First-principles data

Calculations on MoTe3O9 (P31c) with r2SCAN+rVV10, at 300 K with vibrations yield an equilibrium volume at 300 K (r2SCAN + phonons) of 14.00 Å^3/atom.
With r2SCAN, at 300 K with vibrations, we obtain for Cu3Mg2SbO6 (R-3c) an equilibrium volume at 300 K (r2SCAN + phonons) of 11.98 Å^3/atom.